Simulation summary

According to LAK on r2SCAN geometries, a Zn atom (bonded to 6 O; 3.93 Å from the defect) at interstitial H (charge -1; as a hydroxyl; nearest metals Ga at 2.4 Å, Ga at 2.5 Å, Ga at 2.7 Å, In at 2.8 Å and Ga at 2.9 Å) in amorphous InGaZnO4 (remark: such values missed their lab check; a learned potential made the glass; it may ionize in a larger cell; metals trap two of the electrons, and in HSE06 such forms are almost never as stable as charge +1) has a ⁶⁷Zn C_Q of 20.8 MHz.

At the r2SCAN with semicore states level, a Zn atom (bonded to 4 O at 1.92 to 2.12 Å) in amorphous Ga-Zn oxide (Ga:Zn = 1:2) (defect-free, quenched sample 1) (remark: such values missed their lab check; a learned potential made the glass) shows a ⁶⁷Zn C_Q of -21.0 MHz.

At the LAK on r2SCAN geometries level, a Zn atom (bonded to 5 O; 3.84 Å from the defect) at an O vacancy (charge 0; the missing O was bonded to 1 In and 3 Zn; nearest metals Zn at 1.8 Å, Zn at 1.8 Å, Zn at 1.8 Å, In at 2.2 Å and Zn at 3.1 Å) in amorphous In-Zn-O with In:Zn = 1:3 (remark: such values missed their lab check; a learned potential made the glass; includes a lasting rearrangement of the glass) shows a ⁶⁷Zn C_Q of 20.2 MHz.

At the LAK on r2SCAN geometries level, a Zn atom (bonded to 4 O at 1.87 to 2.04 Å) in amorphous In-Ga-Zn oxide (In:Ga:Zn = 1:1:4) (defect-free, quenched sample 3) (remark: such values missed their lab check; a learned potential made the glass; the sign means little, as η is near 1) shows a ⁶⁷Zn C_Q of -20.1 MHz.

According to HSE06 on r2SCAN geometries, a Zn atom (bonded to 5 O; 3.72 Å from the defect) at an O vacancy holding one H (charge +1; as H on metal; the missing O was bonded to 2 In and 2 Zn; nearest metals In at 1.9 Å, Zn at 1.9 Å, In at 2.4 Å, Zn at 2.4 Å and Zn at 3.7 Å) in amorphous In-Ga-Zn oxide (In:Ga:Zn = 2:1:3) (remark: such values missed their lab check; a learned potential made the glass) has a ⁶⁷Zn C_Q of 15.8 MHz.

At the LAK on r2SCAN geometries level, a Zn atom (bonded to 4 O; 3.59 Å from the defect) at an O vacancy holding one H (charge +1; as H on metal; the missing O was bonded to 3 In and 1 Zn; nearest metals In at 1.9 Å, Zn at 2.0 Å, In at 2.5 Å, In at 3.1 Å and Zn at 3.5 Å) in In-Ga-Zn oxide (amorphous, 4:2:3 metal atomic ratio) (remark: such values missed their lab check; a learned potential made the glass) shows a ⁶⁷Zn C_Q of -15.3 MHz.

At the r2SCAN with semicore states level, a Zn atom (bonded to 4 O at 1.92 to 2.15 Å) in amorphous In-Ga-Zn oxide (In:Ga:Zn = 1:1:2) (defect-free, quenched sample 6) (remark: such values missed their lab check; a learned potential made the glass) shows a ⁶⁷Zn C_Q of -24.3 MHz.

At the r²SCAN level, a Zn atom (bonded to 4 O; 2.47 Å from the defect) at an O vacancy (charge 0; the missing O was bonded to 2 In, 1 Ga and 1 Zn; nearest metals In at 1.4 Å, Ga at 1.7 Å, Zn at 2.5 Å, In at 2.5 Å and In at 3.7 Å) in In-Ga-Zn oxide (amorphous, 3:1:1 metal atomic ratio) (remark: such values missed their lab check; a learned potential made the glass) shows a ⁶⁷Zn C_Q of -29.3 MHz and an asymmetry η_Q of the quadrupole coupling tensor of 0.48.

According to HSE06 on r2SCAN geometries, a Zn atom (bonded to 4 O at 1.92 to 2.17 Å) in In-Ga-Zn oxide (amorphous, 5:1:3 metal atomic ratio) (defect-free, quenched sample 4) (remark: such values missed their lab check; a learned potential made the glass) has a ⁶⁷Zn C_Q of 22.0 MHz.

At the HSE06 on r2SCAN geometries level, a Zn atom (bonded to 4 O; 3.82 Å from the defect) at interstitial H (charge -1; as H on metal; nearest metals Zn at 1.9 Å, In at 1.9 Å, In at 2.1 Å, In at 3.2 Å and In at 3.3 Å) in In-Ga-Zn oxide (amorphous, 2:2:1 metal atomic ratio) (remark: such values missed their lab check; a learned potential made the glass; usually not the lowest form at this charge) shows a ⁶⁷Zn C_Q of -6.4 MHz.

According to HSE06 on r2SCAN geometries, a Zn atom (bonded to 4 O; 3.53 Å from the defect) at an O vacancy holding two H (charge +2; as one H on metal and a hydroxyl; the missing O was bonded to 2 In and 1 Zn; nearest metals Zn at 1.9 Å, In at 2.0 Å, In at 2.3 Å, In at 3.2 Å and In at 3.4 Å) in amorphous In-Zn-O with In:Zn = 1:1 (remark: such values missed their lab check; a learned potential made the glass) has a ⁶⁷Zn C_Q of -31.8 MHz.

According to HSE06 on r2SCAN geometries, a Zn atom (bonded to 3 O; to 4 O without the defect; 2.20 Å from the defect) at an O vacancy (charge 0; the missing O was bonded to 1 Ga and 2 Zn; nearest metals Zn at 1.6 Å, Ga at 1.6 Å, Zn at 2.2 Å, Zn at 2.6 Å and Ga at 3.3 Å) in In-Ga-Zn oxide (amorphous, 1:3:6 metal atomic ratio) (remark: such values missed their lab check; a learned potential made the glass) has a ⁶⁷Zn C_Q of 48.8 MHz.